First-principles data

With DFT (r2SCAN), we obtain for 6H-perovskite Ba3TiIr2O9 a log moment slope with log volume of 0.32 and a hydrostatic bulk modulus of 151 GPa.
Calculations on W2MoMn3B4 in Amm2 with DFT (r2SCAN) yield a log moment slope with log volume of 2.01 and a hydrostatic bulk modulus of 263 GPa.
With DFT (r2SCAN), we obtain for Ca2RhIr3Sb4 in P-4m2 a log moment slope with log volume of 6.05 and a hydrostatic bulk modulus of 119 GPa.
Calculations on TaV5Mn6 in Cmmm with DFT (r2SCAN) yield a log moment slope with log volume of 2.19 and a hydrostatic bulk modulus of 95.8 GPa.
With DFT (r2SCAN), we obtain for MnRhZn4 in Immm a log moment slope with log volume of 0.39 and a hydrostatic bulk modulus of 132 GPa.
Calculations on Co2AlB2 in Cmmm with DFT (r2SCAN) yield a log moment slope with log volume of 2.54 and a hydrostatic bulk modulus of 227 GPa.
Calculations on MnCr4Te8 in R-3m with r²SCAN+rVV10 yield a log moment slope with log volume of 0.42 and a hydrostatic bulk modulus of 41.0 GPa.
Calculations on ScNb2Ru3 in P4/mmm with DFT (r2SCAN) yield a log moment slope with log volume of 10.9 and a hydrostatic bulk modulus of 207 GPa.